Calculated properties

| formula | space group | method | result |
|---|---|---|---|
| C₃₆H₄₂O₂ | P1̄ | r2SCAN+rVV10 | electrons per atom (filled shells, C 2p) 2.8; band centre from the valence band top (filled shells, C 2p) -5.46 eV; electrons per atom (filled shells, H 1s) 0.7; band centre from the valence band top (filled shells, H 1s) -5.69 eV; electrons per atom (filled shells, O 2p) 4.0; band centre from the valence band top (filled shells, O 2p) -6.11 eV |
| WICl₃ | C2/m | r2SCAN+U+rVV10 | electrons per atom (filled shells, W 5d) 4.3; band centre from the valence band top (filled shells, W 5d) -3.62 eV; electrons per atom (filled shells, I 5p) 5.0; band centre from the valence band top (filled shells, I 5p) -2.18 eV; electrons per atom (filled shells, Cl 3p) 5.4; band centre from the valence band top (filled shells, Cl 3p) -3.01 eV |
| La2MgFe2 | Cmmm | r2SCAN | electrons per atom (filled shells, La 5d) 2.6; band centre from the Fermi level (filled shells, La 5d) -1.66 eV; electrons per atom (filled shells, La 4f) 0.2; band centre from the Fermi level (filled shells, La 4f) -1.11 eV; electrons per atom (filled shells, Fe 3d) 6.7; band centre from the Fermi level (filled shells, Fe 3d) -2.56 eV |
| Sr₂Pd₄SnAs₃ | P4̄m2 | r2SCAN | electrons per atom (filled shells, As 4s) 1.7; band centre from the Fermi level (filled shells, As 4s) -11.33 eV; electrons per atom (filled shells, As 4p) 3.8; band centre from the Fermi level (filled shells, As 4p) -3.50 eV |
| Ba₃SrIr₂O₉ | P3̄m1 | r2SCAN | electrons per atom (filled shells, Ba 5p) 5.9; band centre from the Fermi level (filled shells, Ba 5p) -12.24 eV; electrons per atom (filled shells, Ir 5d) 6.3; band centre from the Fermi level (filled shells, Ir 5d) -4.64 eV; electrons per atom (filled shells, O 2p) 5.0; band centre from the Fermi level (filled shells, O 2p) -3.50 eV |
| V₆MnGe | Pm3̄ | r2SCAN | electrons per atom (filled shells, V 3d) 4.0; band centre from the Fermi level (filled shells, V 3d) -1.74 eV; electrons per atom (filled shells, Mn 3d) 5.8; band centre from the Fermi level (filled shells, Mn 3d) -2.40 eV; electrons per atom (filled shells, Ge 4s) 1.4; band centre from the Fermi level (filled shells, Ge 4s) -9.90 eV |
| pyroxene CaMnGe₂O₆ | - | r2SCAN+U | electrons per atom (filled shells, Mn 3d) 5.2; band centre from the valence band top (filled shells, Mn 3d) -2.17 eV; electrons per atom (filled shells, Ge 4s) 0.5; band centre from the valence band top (filled shells, Ge 4s) -8.84 eV; electrons per atom (filled shells, Ge 4p) 1.0; band centre from the valence band top (filled shells, Ge 4p) -5.80 eV |
| RbInSnBr6 | P312 | r2SCAN+rVV10 | electrons per atom (filled shells, Rb 4p) 6.0; band centre from the valence band top (filled shells, Rb 4p) -9.98 eV; electrons per atom (filled shells, In 5s) 0.9; band centre from the valence band top (filled shells, In 5s) -6.38 eV; electrons per atom (filled shells, In 5p) 1.5; electrons per atom (filled shells, Sn 5s) 2.0 |
| Au₂PdIn | F4̄3m | r2SCAN | electrons per atom (filled shells, Au 5d) 9.7; band centre from the Fermi level (filled shells, Au 5d) -4.74 eV; electrons per atom (filled shells, Pd 4d) 9.4; band centre from the Fermi level (filled shells, Pd 4d) -2.72 eV; electrons per atom (filled shells, In 5s) 1.2; band centre from the Fermi level (filled shells, In 5s) -6.47 eV |
| Ca₂ZnRuO₆ | C2/m | r2SCAN | electrons per atom (filled shells, Zn 3d) 9.9; band centre from the Fermi level (filled shells, Zn 3d) -4.83 eV; electrons per atom (filled shells, Ru 4d) 5.4; band centre from the Fermi level (filled shells, Ru 4d) -4.85 eV; electrons per atom (filled shells, O 2p) 5.1; band centre from the Fermi level (filled shells, O 2p) -2.85 eV |
| IrAuIn₃ | P2 | r2SCAN | electrons per atom (filled shells, In 5p) 1.9; band centre from the Fermi level (filled shells, In 5p) -3.56 eV |
| Sr₃Pd₂Au | Cmmm | r2SCAN | electrons per atom (filled shells, Pd 4d) 9.7; band centre from the Fermi level (filled shells, Pd 4d) -2.57 eV; electrons per atom (filled shells, Au 5d) 9.9; band centre from the Fermi level (filled shells, Au 5d) -4.73 eV |
| ScHf₂Ga₉ | P4/mmm | r2SCAN | electrons per atom (filled shells, Sc 3d) 2.1; band centre from the Fermi level (filled shells, Sc 3d) -2.51 eV; electrons per atom (filled shells, Hf 5d) 3.3; band centre from the Fermi level (filled shells, Hf 5d) -3.18 eV; electrons per atom (filled shells, Ga 4s) 1.1; band centre from the Fermi level (filled shells, Ga 4s) -6.78 eV |
| La₃Zn₃In₂ | Cmcm | r2SCAN | electrons per atom (filled shells, La 5d) 2.4; band centre from the Fermi level (filled shells, La 5d) -1.60 eV; electrons per atom (filled shells, La 4f) 0.1; band centre from the Fermi level (filled shells, La 4f) -1.00 eV; electrons per atom (filled shells, Zn 3d) 9.9; band centre from the Fermi level (filled shells, Zn 3d) -7.13 eV |
| Ag2InSe3 | Fdd2 | r2SCAN+rVV10 | electrons per atom (filled shells, Ag 4d) 9.7; band centre from the Fermi level (filled shells, Ag 4d) -3.61 eV; electrons per atom (filled shells, In 5s) 1.0; band centre from the Fermi level (filled shells, In 5s) -6.15 eV; electrons per atom (filled shells, In 5p) 1.6; electrons per atom (filled shells, Se 4p) 4.7 |
| AgCuInGaSe₄ | I4̄ | r2SCAN+rVV10 | electrons per atom (filled shells, Ag 4d) 9.8; band centre from the valence band top (filled shells, Ag 4d) -3.63 eV; electrons per atom (filled shells, Cu 3d) 9.8; band centre from the valence band top (filled shells, Cu 3d) -1.67 eV; electrons per atom (filled shells, In 5s) 1.0; band centre from the valence band top (filled shells, In 5s) -6.57 eV |
| Ta4Ru5Ga | P4/mmm | r2SCAN | electrons per atom (filled shells, Ta 5d) 3.7; band centre from the Fermi level (filled shells, Ta 5d) -3.62 eV; electrons per atom (filled shells, Ru 4d) 7.3; band centre from the Fermi level (filled shells, Ru 4d) -3.42 eV; electrons per atom (filled shells, Ga 4s) 1.0; band centre from the Fermi level (filled shells, Ga 4s) -8.05 eV |
| Ca₃Zn₂Ge₃ | Cmcm | r2SCAN | electrons per atom (filled shells, Zn 3d) 10; band centre from the Fermi level (filled shells, Zn 3d) -7.97 eV; electrons per atom (filled shells, Ge 4s) 1.7; band centre from the Fermi level (filled shells, Ge 4s) -8.85 eV; electrons per atom (filled shells, Ge 4p) 4.0; band centre from the Fermi level (filled shells, Ge 4p) -2.78 eV |
| Ag2HgGeS4 | Pc | r2SCAN | electrons per atom (filled shells, Ag 4d) 9.8; band centre from the valence band top (filled shells, Ag 4d) -2.93 eV; electrons per atom (filled shells, Hg 5d) 10; band centre from the valence band top (filled shells, Hg 5d) -6.64 eV; electrons per atom (filled shells, Ge 4s) 1.2; band centre from the valence band top (filled shells, Ge 4s) -10.54 eV |
| La₂RhIr₄B₄ | Fmmm | r2SCAN | electrons per atom (filled shells, La 5d) 2.1; band centre from the Fermi level (filled shells, La 5d) -3.48 eV; electrons per atom (filled shells, La 4f) 0.2; band centre from the Fermi level (filled shells, La 4f) -2.55 eV; electrons per atom (filled shells, Rh 4d) 8.1; band centre from the Fermi level (filled shells, Rh 4d) -3.45 eV |
| Ca₃Zn₈In₃ | Immm | r2SCAN | electrons per atom (filled shells, Zn 3d) 10; band centre from the Fermi level (filled shells, Zn 3d) -7.52 eV; electrons per atom (filled shells, In 5s) 1.4; band centre from the Fermi level (filled shells, In 5s) -5.67 eV; electrons per atom (filled shells, In 5p) 3.0; band centre from the Fermi level (filled shells, In 5p) -2.88 eV |
| KAg2MnCl6 | P1 | r2SCAN+U+rVV10 | electrons per atom (filled shells, Cl 3p) 5.6; band centre from the Fermi level (filled shells, Cl 3p) -2.82 eV |
| C₁₈H₂₁O₆P | P1 | r2SCAN+rVV10 | electrons per atom (filled shells, C 2p) 2.8; band centre from the valence band top (filled shells, C 2p) -4.94 eV; electrons per atom (filled shells, H 1s) 0.7; band centre from the valence band top (filled shells, H 1s) -5.54 eV; electrons per atom (filled shells, P 3p) 1.3; band centre from the valence band top (filled shells, P 3p) -6.14 eV |
| Pt₂SnTe₃ | P3̄m1 | r2SCAN+rVV10 | electrons per atom (filled shells, Pt 5d) 8.8; band centre from the Fermi level (filled shells, Pt 5d) -4.17 eV; electrons per atom (filled shells, Sn 5s) 1.8; band centre from the Fermi level (filled shells, Sn 5s) -7.09 eV; electrons per atom (filled shells, Sn 5p) 2.3; band centre from the Fermi level (filled shells, Sn 5p) -3.53 eV |